DFT results

Within ωB97M-V//r2SCAN+rVV10, WF6 adsorbed on α-quartz SiO2(0001) with 9.7 geminal silanols per nm² (coverage 0.70 per nm², intact) (remark: the same calculation in r2SCAN+rVV10 missed its lab check) is found to have a ΔE_ads (negative means binding) of -0.31 eV.

HI adsorbed on Si(100)-(2×1) with one OH and one H per dimer, all OH on the same side of the row (0.85 intact molecules per nm²) was studied in rev-vdW-DF2//r2SCAN+rVV10 (remark: not checked against measurements; at best metastable, as a reacted form is lower in r2SCAN+rVV10), where its ΔE_ads (negative means binding) equals -0.31 eV.

Br2 on bare alpha-Al2O3(0001) (0.73 intact molecules per nm²) was studied in HSE06-D3//r2SCAN+rVV10 (remark: not checked against measurements), where its ΔE_ads (negative means binding) equals -0.73 eV.

Ru(CO)5 adsorbed on H-precovered Ru(0001) with 7.5 H atoms per nm² (slab cell with a surface area of 1.59 nm²) was studied in RPBE//rev-vdW-DF2 (remark: the same calculation in rev-vdW-DF2 missed its lab check on clean surfaces; a ligand is bound by another atom than usual; it may split as it lands), where its binding energy to the surface (negative if bound) equals -1.60 eV.

Within rev-vdW-DF2//r2SCAN+rVV10, SiMe3Cl adsorbed on hydroxylated monoclinic HfO2(-111), with 2.3 terminal OH, 2.3 bridging OH and 2.3 H2O per nm² (0.76 intact molecules per nm²) (remark: not checked against measurements) is found to have a ΔE_ads (negative means binding) of -0.55 eV.

Within r2SCAN+rVV10//rev-vdW-DF2, O2(ads) on Ir(111) (1.2 CH3C5H4/nm² preadsorbed) (slab cell with a surface area of 1.61 nm²) (remark: the same calculation in rev-vdW-DF2 missed its lab check on clean surfaces) is found to have a binding energy to the surface (negative if bound) of -1.69 eV.

Within rev-vdW-DF2, MoOI adsorbed on Mo(110) precovered with 6.2 O per nm² (1.12 nm² cell) (remark: this method missed its lab check on clean surfaces; the layer rearranges into a higher form than its reference, and a lower one may exist) is found to have a binding energy to the surface (negative if bound) of -5.55 eV and an adsorption energy difference from the bare surface (positive if weaker) of 1.02 eV.

Within r2SCAN+rVV10//rev-vdW-DF2, Al(CH3)Br2 adsorbed on Al-terminated Al3Ti(110) (remark: the same calculation in rev-vdW-DF2 missed its lab check) is found to have a binding energy to the surface (negative if bound) of -1.96 eV and a formation energy w.r.t. Al(s) + HBr(g) + CH4(g) + H2(g) of -3.50 eV.

Within rev-vdW-DF2//r2SCAN+rVV10, tBuCOOH adsorbed on Si0.5Ge0.5(100)-(2×1), with one H on each dimer atom (coverage 0.82 per nm², intact) (remark: not checked against measurements; one random arrangement of the alloy; at best metastable, as a reacted form is lower in r2SCAN+rVV10) is found to have a ΔE_ads (negative means binding) of -0.36 eV.

atomic Cl adsorbed on bare hexagonal La2O3(0001) (adsorbate density 0.83 nm^-2) was studied in HSE06-D3//r2SCAN+rVV10 (remark: not checked against measurements), where its ΔE_ads (negative means binding) equals -1.79 eV and its E_ads (vs. ½ Cl2) equals -0.48 eV.

Within rev-vdW-DF2//r2SCAN+rVV10, CHF3 adsorbed on chlorinated rutile TiO2(110), with 2.6 terminal Cl and 2.6 bridging Cl per nm² (coverage 0.87 per nm², intact) (remark: not checked against measurements; depends on the slab's thickness) is found to have a ΔE_ads (negative means binding) of -0.47 eV.

Within rev-vdW-DF2, AlCl-precovered Rh(111) (9.9 AlCl per nm²) with adsorbed N(CH3)3 (slab cell with a surface area of 1.01 nm²) (remark: this method missed its lab check on clean surfaces) is found to have a binding energy to the surface (negative if bound) of -0.38 eV.